Computed values

formula	space group	functional	remark	result
trigonal Na6OTe2	P-3m1, no. 164	HSE06	-	formation energy per atom -1.08 eV per atom
rhombohedral GaGeSb2	R-3m, no. 166	optB88-vdW	without LO-TO splitting	highest optical phonon frequency at Γ 135 1/cm